Computed values

C16H10BrFO in P-1
functional: r²SCAN+rVV10 shifted to the HSE06 gap
n(589 nm, E nearly ⊥ ac): 1.59
n (λ = 589 nm, E at 29° to a): 2.05
589 nm refractive index for polarization 34° off the c-axis: 2.49

SrCuP₂ in Cmcm
functional: r²SCAN
average Bader charge of Sr: 1.42 e
average Bader charge of Cu: 0.17 e
average Bader charge of P: -0.80 e

LiCrH4 in I41/amd
functional: r²SCAN
formation energy: -0.15 eV/atom

C₁₂H₁₄N₄O₄Zn in C2/c
functional: r²SCAN+rVV10 shifted to the HSE06 gap
energy at which direct absorption first reaches 1 per micrometre: 5.09 eV
calculated absorption onset energy minus bandgap: 0.41 eV
energy at which direct absorption first reaches 10 per micrometre: 6.04 eV
α_dir(589 nm): 0.00 per μm
ideal solar cell efficiency for a 0.5 μm thick absorber with direct absorption only: 0.0 %

LaAu₂Al₄Si in P4/nmm
functional: r²SCAN
average Bader charge of La: 1.52 e
average Bader charge of Au: -3.29 e
average Bader charge of Al: 1.75 e
average Bader charge of Si: -1.93 e

LiBaGdO3 in Cmcm
functional: HSE06
calculated minimum direct energy gap: 4.54 eV

V₃AlC in Pnma
functional: r²SCAN
average Bader charge of V: 0.71 e
average Bader charge of Al: -0.24 e
average Bader charge of C: -1.88 e

dolomite-type BaTi(BO₃)₂ in R3̄
functional: r²SCAN
closest B–O contact distance: 1.37 Å
closest Ti–O contact distance: 1.95 Å
closest Ba–O contact distance: 2.79 Å

Zn₂Ni₁₁O₁₃ in Immm
functional: r²SCAN+U
elastic stiffness C11: 340 GPa
elastic stiffness C12: 129 GPa
elastic stiffness C13: 157 GPa
elastic stiffness C22: 373 GPa
elastic stiffness C23: 129 GPa
elastic stiffness C33: 342 GPa

Sr₈Pd₅Au in I4̄
functional: r²SCAN
formation energy: -0.54 eV/atom

skutterudite PrRu₄Sb₁₂
functional: r²SCAN
formation energy: -0.38 eV/atom

Mg₂Au in Pnma
functional: r²SCAN
spectral extent of optical hyperbolicity: 0.00 eV
average imaginary part of the interband relative permittivity (800–2500 nm): 41